{"formula": "Pca2_1 Hf0.5Zr0.5O2 (100) slab in vacuum (6 cation layers)", "case": "polar axis c, Hf and Zr in alternate planes, 1×2 cell, bare, doped with 2 La for Hf and 1 O vacancy per 51 Å² cell, dopants in the outermost cation layer at the face with the lower vacuum level before doping", "xc": "r2SCAN+rVV10", "remark": "not checked against measurements; the doped film is only metastable", "La dissolution energy from hexagonal-phase La2O3, with monoclinic HfO2 as by-product [eV per La]": -0.474, "doping-induced change in the vacuum-level step (face with the higher undoped vacuum level minus face with the lower) [eV]": 1.91}
{"formula": "free-standing (101) slab of tetragonal (P42/nmc) HfO2 with 6 cation layers", "case": "indexed on a 3.6 × 3.6 × 5.2 Å cell, bare, doped with 1 La for Hf and 1 interstitial H per 45 Å² cell, dopants in the second cation layer", "xc": "one-shot HSE06 on r2SCAN+rVV10 orbitals and geometries", "remark": "not checked against measurements; the doped film is only metastable", "dissolution energy of hexagonal La2O3 together with H2O (displaced host cations form monoclinic HfO2) [eV per La]": -0.276}